Simulation summary

PBEsol+DMFT predicts that tetragonal CuPd2Fe in P4/mmm (ε_[001] = +0.75%, uniaxial) has a maximum dynamically screened moment of a d shell in the paramagnetic state of 2.876 μ_B and a largest instantaneous d-shell magnetic moment of 3.001 μ_B.
PBEsol+DMFT gives cubic VTl3Se4 in I-43m a maximum dynamically screened moment of a d shell in the paramagnetic state of 0.048 μ_B and a largest instantaneous d-shell magnetic moment of 1.769 μ_B.
PBEsol+DMFT predicts that orthorhombic TiSc2S4 in Cmmm (in the unit cell of Sc2HfS4) has a maximum dynamically screened moment of a d shell in the paramagnetic state of 0.706 μ_B, a largest instantaneous d-shell magnetic moment of 1.617 μ_B and a quasiparticle mass enhancement of 1.612.
PBEsol+DMFT gives orthorhombic InMn2Hf3 in Cmmm a maximum dynamically screened moment of a d shell in the paramagnetic state of 0.522 μ_B, a largest instantaneous d-shell magnetic moment of 1.944 μ_B and a quasiparticle mass enhancement of 1.450.
PBEsol+DMFT gives cubic CrNb3C4 in Pm-3m a maximum dynamically screened moment of a d shell in the paramagnetic state of 1.719 μ_B and a largest instantaneous d-shell magnetic moment of 2.477 μ_B.
PBEsol+DMFT gives cubic Ti4O in Pm-3m a maximum dynamically screened moment of a d shell in the paramagnetic state of 0.207 μ_B, a largest instantaneous d-shell magnetic moment of 1.692 μ_B and a quasiparticle mass enhancement of 1.244.
PBEsol+DMFT predicts that tetragonal Zn2BeMnO4 in I-42m (uniaxial ε_[110] = -2.4%, ε⊥ = 0) has a maximum dynamically screened moment of a d shell in the paramagnetic state of 4.809 μ_B and a largest instantaneous d-shell magnetic moment of 4.829 μ_B.
PBEsol+DMFT gives tetragonal RuNbTa2 in P4/mmm a maximum dynamically screened moment of a d shell in the paramagnetic state of 0.076 μ_B, a largest instantaneous d-shell magnetic moment of 1.709 μ_B and a quasiparticle mass enhancement of 1.065.
PBEsol+DMFT predicts that tetragonal AuPd3 in I4/mmm has a maximum dynamically screened moment of a d shell in the paramagnetic state of 0.114 μ_B, a largest instantaneous d-shell magnetic moment of 0.694 μ_B and a quasiparticle mass enhancement of 1.201.
PBEsol+DMFT gives orthorhombic Ti2ZrTaN4 in Pmm2 a maximum dynamically screened moment of a d shell in the paramagnetic state of 0.140 μ_B, a largest instantaneous d-shell magnetic moment of 1.432 μ_B and a quasiparticle mass enhancement of 1.137.
PBEsol+DMFT gives orthorhombic Ga2Rh4Ba2AsP in Amm2 a maximum dynamically screened moment of a d shell in the paramagnetic state of 0.000 μ_B, a largest instantaneous d-shell magnetic moment of 1.172 μ_B and a quasiparticle mass enhancement of 1.061.
PBEsol+DMFT predicts that orthorhombic TaNb2HfC4 in Pmmm has a maximum dynamically screened moment of a d shell in the paramagnetic state of 0.026 μ_B, a largest instantaneous d-shell magnetic moment of 1.650 μ_B and a quasiparticle mass enhancement of 1.036.
PBEsol+DMFT gives B2 RhAl in Pm-3m (+1% biaxial strain in the (111) plane) a maximum dynamically screened moment of a d shell in the paramagnetic state of 0.036 μ_B, a largest instantaneous d-shell magnetic moment of 1.123 μ_B and a quasiparticle mass enhancement of 1.072.
PBEsol+DMFT gives tetragonal Co2FeSb in I4/mmm ((001)-plane biaxial strain: -1%) a maximum dynamically screened moment of a d shell in the paramagnetic state of 2.349 μ_B and a largest instantaneous d-shell magnetic moment of 2.589 μ_B.
PBEsol+DMFT gives tetragonal potassium tetrabromopalladate(II) in I4/mmm a maximum dynamically screened moment of a d shell in the paramagnetic state of 0.000 μ_B and a largest instantaneous d-shell magnetic moment of 0.797 μ_B.
PBEsol+DMFT gives Ag2CoSnS4 in I-42m (remark: not the ground state) a maximum dynamically screened moment of a d shell in the paramagnetic state of 2.800 μ_B and a largest instantaneous d-shell magnetic moment of 2.850 μ_B.